Computed values

the gas-phase dissociative ionization e⁻ + Nb(SiMe3)F4 → Nb(SiMe3)F3 + F⁺ + 2 e⁻ was studied in PBE0-D3(BJ)//ωB97X-D3(BJ) (remark: not checked against measurements), where its reaction threshold energy from thermochemistry at 0 K equals 22.67 eV. Within r2SCAN-D4//ωB97X-D3(BJ), the gas-phase dissociative ionization e⁻ + AlCl(NMe2) → AlCl + NMe2⁺ (rearranged) + 2 e⁻ (remark: not checked against measurements) is found to have a reaction threshold energy from thermochemistry at 0 K of 8.01 eV. the gas-phase dissociative ionization e⁻ + Ti(CH2Ph)Cl3 → Ti(CH2Ph)Cl2 + Cl⁺ + 2 e⁻ was studied in B2GP-PLYP-D3(BJ)//ωB97X-D3(BJ) (remark: not checked against measurements), where its reaction threshold energy from thermochemistry at 0 K equals 16.90 eV. Within B2GP-PLYP-D3(BJ)//ωB97X-D3(BJ), the gas-phase dissociative ionization e⁻ + SbCl2(NMe2) → SbCl2 + NMe2⁺ (rearranged) + 2 e⁻ (remark: not checked against measurements) is found to have a reaction threshold energy from thermochemistry at 0 K of 8.17 eV.